First-principles data

Task: estimate the TASK result for an O vacancy near the interface of orthorhombic HfO2(100) on amorphous SiO2 (4.4 Å into the amorphous SiO2 from interface 1, at a site bonded to 2 Si) (remark: one site in one model; shallow levels aren't counted).
Answer: stable charge state with the Fermi level at the VBM of orthorhombic HfO2 2 e and stable charge state with the Fermi level at the CBM of orthorhombic HfO2 0.00 e